Calculated properties

La4O in Pm-3m by hybrid DFT (HSE06) -> formation enthalpy -1.11 eV per atom
ScGe2TaO8 in I-4, #82 by r2SCAN+D3(BJ)-ATM -> calculated lowest direct bandgap 4.154 eV
V2Ru3 in I4/mmm, #139 by DFT (PBEsol) (remark: without LO-TO splitting) -> highest optical phonon frequency at Γ 304 1/cm
In2SeS in Cm, #8, under uniaxial strain of +2% in the [010] direction by HSE06+D3(BJ) -> calculated lowest direct bandgap 2.001 eV